Simulation summary

The (11-20) surface of Zr7NbMo [R3] was studied in DFT-r2SCAN, where its surface energy σ equals 1.83 J/m².
Cs2 Hf1 Pt3 Te6 (0001) [R-3m] was studied in r2SCAN+rVV10, where its ionization potential (IP) equals 3.22 eV.
Ba6Sr3Pb3Cu6Sn6Sb2S32 [R3] was studied in DFT-HSE06, where its calculated E_gap equals 2.21 eV.
Pb [P63/mmc] was studied in DFT-r2SCAN, where its bulk modulus equals 44 GPa. In the lab, Pb (Fm-3m) shows a bulk modulus of 42 GPa (adiabatic).
Ge1 Sc2 Se1 Te3 [R3m] was studied in DFT-r2SCAN, where its total magnetic moment per atom equals 0.00 μB per atom.
Within r2SCAN+rVV10, barium zinc orthosilicate [P6₃] is found to have a ΔEf of -2.83 eV per atom.
Cs1 La1 O4 Si1 [P2₁2₁2₁] was studied in DFT-r2SCAN, where its ΔEf equals -3.08 eV per atom.
Within DFT-r2SCAN, TaCu3Po4 [P-42m] is found to have a total magnetic moment per atom of 0.00 μB per atom.
Within r2SCAN's bands fitted to HSE06's (with spin-orbit coupling), Au1 Ge1 In1 Te4 [I-4] (temperature: 900, bands: hse06, carriers: electrons, doping: 19) is found to have a SOC-included HSE06 gap of the input bands of 0.77 eV.
Mo1 Si4 W1 [P4/mmm] was studied in DFT-HSE06, where its calculated E_gap equals 0.00 eV.
Mo1 Se4 W1 (10-14) [P-6m2] was studied in r2SCAN+rVV10 (remark: may be polar), where its surface energy σ equals 1.20 J/m².
Within r2SCAN+rVV10, the (110) face of (C₂H₆)(CH₄)(HCl)₂(PCl₂F) [P1] is found to have a surface energy σ of 0.08 J/m².
Within DFT-r2SCAN, the (100) surface of Tl2In3Ga3Te14 [I-4] is found to have an ionization potential (IP) of 5.54 eV.
Within DFT-r2SCAN, B6 V5 [Cmmm] is found to have a rigidity modulus of 249 GPa and a modulus of elasticity in tension of 582 GPa.
As1 Cd1 Sb1 [I2₁2₁2₁] (temperature: 600, bands: hse06, doping: 19) was studied in Boltzmann transport at a constant relaxation time (r2SCAN's bands fitted to HSE06's, with spin-orbit coupling), where its S (ne = 10¹⁹ cm⁻³, T = 600 K, constant τ) equals -219 uV/K, its conductivity effective mass m*c for 10¹⁹ cm⁻³ n-type doping at 600 K equals 0.19 m0, its n-type complexity factor Nv*K* at 600 K and n = 10¹⁹ cm⁻³ equals 1.7, its doping-optimized n-type power factor at 600 K for a 10 fs scattering time equals 11.6 μW/(cm K²), its maximum n-type power factor along the best axis at 600 K (τ = 10 fs) equals 17.3 μW/(cm K²) and its best-to-worst-axis S²σ ratio at 600 K, at the electron concentration that maximises the best-axis S²σ equals 2.7.
O4 Sn1 Ti1 [Cmm2] (temperature: 300) was studied in DFT-r2SCAN, where its lattice thermal conductivity κL in the c direction at 300 K from the phonon BTE with the r2SCAN functional equals 17.37 W m-1 K-1.
Within DFT-r2SCAN, As1 Cd1 Cl2 Ge1 In1 Se1 [P-3m1] is found to have a calculated E_gap of 1.04 eV.
N2 O5 Zr4 (101) [Fmm2] was studied in DFT-r2SCAN (remark: may be polar), where its surface energy σ equals 1.60 J/m².
Au1 Sb1 Te1 (11-1) [C2/m] was studied in r2SCAN+rVV10, where its surface energy σ equals 0.41 J/m².
Within r2SCAN+DMFT at 600 K with a fixed double counting, paramagnetic, from the conductivity under 0.5 eV, XA-type Fe₂CoSi is found to have a DMFT plasma frequency from the optical conductivity below 0.5 eV of 3.58 eV.
Within at 0 K, r2SCAN+rVV10, titanium diphosphate [Fdd2] is found to have a maximum clamped Pockels coefficient r^S of 6.65 pm/V, a maximum n³r (clamped) of 33.7 pm/V and a best-direction ratio of clamped n³r to the dielectric constant along the field of 5.97 pm/V.
manganese aluminium boride MAB phase (061) [Cmmm] was studied in DFT-PBEsol, where its surface energy σ equals 2.71 J/m².
S4 Se1 Zn5 [I-4m2] was studied in DFT-HSE06, where its calculated E_gap equals 3.05 eV.
Within HSE06 with independent particles, Al5 Sb3 Si1 Te4 Zn3 [Pm] (wavelength: 248) is found to have an optical absorption coefficient at 248 nm (HSE06 bands) of 145.31 per μm and an ε∞ (HSE06-IPA) of 8.42.